Calculated properties

ordered CaZnS1.25Se0.75 in #156 / DFT-PBEsol (remark: doubtful) / ε∞ (isotropic average): 5.271 / directionally averaged long-wavelength refractive index: 2.296
InCl2Br in #12, sheared by +3% between the [010] and [001] axes / PET-OMat-S+D3(BJ) (machine-learned potential) (remark: without LO-TO splitting) / highest phonon wavenumber at q = 0 (without LO–TO splitting): 269 1/cm